Simulation summary

Formula  Symmetry  Method  Result
trigonal indium tin vanadium bromide InSnVBr6  P312  HSE06  size of the largest magnetic moment inside any vanadium atomic sphere 2.44 μ_B; size of the largest magnetic moment inside any tin atomic sphere 0.17 μ_B
tetragonal cesium potassium manganese bromide Cs2KMn2Br7  I4/mmm  HSE06  size of the largest magnetic moment inside any manganese atomic sphere 4.51 μ_B
monoclinic sodium thallium chromium fluoride NaTl2Cr3F12  C2/m  HSE06  size of the largest magnetic moment inside any chromium atomic sphere 2.40 μ_B
triclinic NbV3P6O24  P1  HSE06  size of the largest magnetic moment inside any vanadium atomic sphere 0.79 μ_B